DFT results

We ran rev-vdW-DF2//r²SCAN+rVV10 on AlMe2Cl adsorbed on hydroxylated bixbyite In2O3(111), with 3.4 bridging OH per nm² (non-dissociative adsorption, θ = 0.56 nm⁻²) (remark: not checked against measurements; at best metastable, as a reacted form is lower in r2SCAN+rVV10) and found that its adsorption energy (against half a free [AlMe2Cl]2 molecule) is -1.63 eV.